At the DFT-PBEsol level, Mg$_{2}$ZnO$_{3}$ (P-6m2) ((0001) biaxial strain, ε$_{∥}$ = +2%, ε$_{⊥}$ = 0) shows an energy relative to the unstrained cell of 7.920 meV/atom and a mean in-plane stress, positive in tension of 5.691 GPa.
At the DFT-PBEsol level, AgTlTe (Pnma) ((001) in-plane biaxial strain of +1.6%) shows an energy relative to the unstrained cell of 1.125 meV/atom and a mean in-plane stress, positive in tension of 0.415 GPa.
At the DFT-PBEsol level, SrCa$_{2}$F$_{6}$ (P-31m) ((0001) in-plane biaxial strain of +1.6%) shows an energy relative to the unstrained cell of 1.826 meV/atom and a mean in-plane stress, positive in tension of 1.115 GPa.
According to DFT-r2SCAN, Rb$_{4}$Li$_{2}$BiSb (Amm2) (uniaxial strain ∥ [001]: +1.5%) has an energy relative to the unstrained cell of 0.471 meV/atom and a uniaxial stress, positive in tension of 0.248 GPa.
At the DFT-PBEsol level, GaAl$_{6}$BN$_{8}$ (P-4m2) ((001) in-plane biaxial strain of +1%) shows an energy relative to the unstrained cell of 1.782 meV/atom and a mean in-plane stress, positive in tension of 2.926 GPa.
At the DFT (LDA) level, KTaO3 (Pm-3m) (-1% uniaxial strain along [111]) shows an energy relative to the unstrained cell of 1.134 meV/atom and a uniaxial stress, positive in tension of -2.627 GPa.
At the PET-OMat-S (machine-learned potential) level, In$_{2}$Al$_{2}$N$_{3}$Sb (Pm) ((100) in-plane biaxial strain of +3%) shows an energy relative to the unstrained cell of 16.79 meV/atom and a mean in-plane stress, positive in tension of 4.992 GPa.
According to DFT-PBEsol, Pb$_{3}$Sn$_{2}$Se$_{4}$Te (R3m) (shear strain of +2.25% between the [0001] and [1-100] directions) has an energy relative to the unstrained cell of 2.217 meV/atom and a shear stress of 1.116 GPa.
According to DFT-r2SCAN, Rb$_{2}$CaCl$_{2}$I$_{2}$ (I4/mmm) ((001) in-plane biaxial strain of -1%) has an energy relative to the unstrained cell of 1.253 meV/atom and a mean in-plane stress, positive in tension of -0.536 GPa.
According to DFT-PBEsol, SrOs$_{2}$O$_{6}$ (P-31m) ((0001) biaxial strain, ε$_{∥}$ = +1.5%, ε$_{⊥}$ = 0) has an energy relative to the unstrained cell of 6.907 meV/atom and a mean in-plane stress, positive in tension of 5.226 GPa.
At the DFT (LDA) level, BeZn3S4 (P-43m) (+1.6% uniaxial strain along [001], other dimensions held) shows an energy relative to the unstrained cell of 1.756 meV/atom and a uniaxial stress, positive in tension of 2.004 GPa.
According to TM, Ruddlesden-Popper Ba$_{2}$SnO$_{4}$ (I4/mmm) ((001) in-plane biaxial strain of +1.6%) has an energy relative to the unstrained cell of 4.959 meV/atom and a mean in-plane stress, positive in tension of 3.028 GPa.